Calculated properties

## thermal ALD cycle Mo(CO)₆ / purge / N₂H₄ / purge for Mo on Mo(110), doses: 10 Pa for 2 s then 100 Pa for 10 s, with 5 s purges
a mean-field microkinetic model on RPBE//rev-vdW-DF2 (worse than guessing on published processes) results
remark: this model missed its lab check; the model has no sink for the precursor's carbon, so any that stays limits growth; saturation is unsure, as dense layers rebuild the surface; unlimited, CVD-like growth from an endless supply of gas, with solid C favoured
net growth per cycle of molybdenum at a deposition temperature of 100 °C: 280 atoms/nm²
net growth per cycle of molybdenum at a deposition temperature of 200 °C: 23000 atoms/nm²
net growth per cycle of molybdenum at a deposition temperature of 300 °C: 88 atoms/nm²

## thermal ALD cycle MoF₆ → purge → Si₂Cl₆ → purge → H₂ → purge for MoSi₂ on Si-terminated MoSi₂(112) of the tetragonal phase, doses: 10 Pa for 2 s then 100 Pa for 10 s then 100 Pa for 10 s, with 5 s purges
a mean-field microkinetic model on RPBE//rev-vdW-DF2 (worse than guessing on published processes) results
remark: this model missed its lab check; saturation is unsure, as dense layers rebuild the surface; no growth of MoSi2; that may be false, as this functional puts deposition too far uphill
net growth per cycle of molybdenum at a deposition temperature of 400 °C: -0.076 atoms/nm²
net growth per cycle of silicon at a deposition temperature of 400 °C: -0.16 atoms/nm²